Simulation summary

## hydroxylated wurtzite ZnO(0001), with 5.6 bridging OH per nm², surface Zn atom (bonded to 4 O; 1.2 Å below the adsorbate-free surface's top heavy atom; one of 2 alike) beside the adsorbed product of the step O-H* + In(acac)3 → O-In(acac)2* + Hacac, coverage 0.92 per nm²
r2SCAN ΔSCF on r2SCAN+rVV10 geometries results
remark: its lab check passed, but had no case like this; the slab has an unscreened polarization field; the product may have lower forms
ΔBE_final(Zn 2p3/2) vs. substrate peak: 0.11 eV